Computed values

- barium aluminum oxide (space group C2, No. 5): GGA-PBEsol average distance from Ba to its 5 nearest neighbors 2.853 Å